Simulation summary

a vacuum-separated HfO2 (001) slab containing 6 cation planes and constructed from the non-centrosymmetric orthorhombic structure (space group Pca2_1) (polar axis c, 1×2 cell, with 2 × (OH⁻ added on the positive face and H⁺ added on the negative face), doped with 1 Al for Hf and 1 F for O per 52 Å² cell, dopants in the outermost cation layer at the polarization's negative face) was studied in PBEsol on r2SCAN+rVV10 geometries (remark: the same calculation in r2SCAN+rVV10 missed its lab check), where its energy of segregation from the centre of the film (negative if exothermic) equals -1.564 eV per Al. Within PBEsol on r2SCAN+rVV10 geometries, a slab model of the tetragonal ZrO2 (101) surface (P42/nmc, free-standing, 6 cation layers) (planes indexed in a 3.6 Å × 3.6 Å × 5.2 Å cell, no surface passivation, 2 substitutional Al (Zr site, 2nd cation layer) and 1 vacant O site per 45 Å² cell) (remark: the same calculation in r2SCAN+rVV10 missed its lab check; the doped film is only metastable with the dopants in the middle) is found to have an energy of segregation from the centre of the film (negative if exothermic) of -0.504 eV per Al.